Calculations on Si on the Ru sublattice at the Σ9 (221)[1-10] symmetric tilt GB of CsCl-ordered RuAl (Ru substitutional site, 1.6 Å off the boundary plane, 1 solute/0.80 nm²) with DFT (r2SCAN) (remark: not checked against measurements; the solute relaxes over 1 Å off that site) yield a segregation energy from a substitutional site in bulk RuAl (negative if bound) of -0.99 eV.